According to DFT-PBEsol, cubic BaLa3Pd (Pm-3m) has a lowest Γ-point phonon frequency excluding acoustic modes (imaginary reported as negative) of -44.13 cm⁻¹. According to DFT-PBEsol, Ca2IrCuN2 (Pmmm) has a Debye temperature (elastic) of 395.0 K. At the DFT-r2SCAN level, trigonal InGa2N2As (P3m1) ((10-10) biaxial strain, ε_∥ = +3.6%, ε_⊥ = 0) shows a lowest Γ-point phonon frequency excluding acoustic modes (imaginary reported as negative) of 63.52 cm⁻¹. According to PET-OMat-S (machine-learned potential), monoclinic Ba2SrMgZn2Se6 (C2/m) has a bulk modulus of 31 GPa. At the DFT-HSE06 level, orthorhombic V2WSi6 (C222) shows a formation enthalpy of -0.5 eV atom⁻¹. According to mBJ, rhombohedral Rb3CrO3F3 (R3) (remark: doubtful) has an average electron effective mass of 6.44 m₀. At the DFT-r2SCAN level, HfTa2S4Se2 (P-3m1) shows an average DOS within approximately ±0.2 eV of the Fermi level of 0.462 states/eV per atom. According to r²SCANh, rhombohedral RbAg2RhF6 (R-3) has a computed bandgap energy of 3.2 eV. According to GFN1-xTB (tight binding), trigonal SnGe7Si4 (P3m1) (remark: without LO-TO splitting) has a top zone-centre optical mode of 369 cm⁻¹. According to r²SCAN+D3(BJ), orthorhombic hafnium nitride chloride (Pmmn) has a computed bandgap energy of 2.6 eV. Experimentally, HfNCl (β, R-3m) has a band gap of 3.5 eV (indirect, approximate). According to PBEsol+DMFT, rhombohedral VNbMoP3 (R3) has a long-time d-shell moment in the paramagnet (maximum over sites) of 0.221 μ_B, a maximum equal-time d-shell moment of 1.855 μ_B and a ratio of the quasiparticle effective mass to the band mass of 1.175. According to DFT (LDA), tetragonal TiSnO4 (I41/amd) has a mean atomic volume of 12 Å3/atom. According to rMS-RPBEl, rhombohedral tellurium trioxide (R-3c) (biaxial ε_∥ = +0.8%, (10-10) plane) has a computed direct band gap of 1.315 eV. At the MACE-MPA-0 (machine-learned potential) level, Pt2PdGa (Fmmm) shows a Voigt–Reuss–Hill shear modulus of 47.45 GPa, a modulus of elasticity (Hill average) of 131.0 GPa, a ν_H of 0.381, a longitudinal acoustic velocity (polycrystalline average) of 4.005 km s⁻¹, a polycrystalline transverse sound velocity of 1.758 km s⁻¹ and a Debye temperature (elastic) of 238.0 K. At the DFT-PBEsol level, Pb2MgSnTe4 (R-3m) (remark: without LO-TO splitting) shows a top zone-centre optical mode of 197 cm⁻¹. According to DFT-PBEsol, orthorhombic NbV2C (Cmcm) has a computed bandgap energy of 0.0 eV.